DFT results

Task: estimate the ωB97X-D3(BJ) result for gaseous Ti(SiH3)(NMe2)3⁺ (doublet, rearranged, cation of: tris(dimethylamido)(silyl)titanium).
Answer: Ti-Si distance 3.105 Å and shortest Ti-N distance 1.847 Å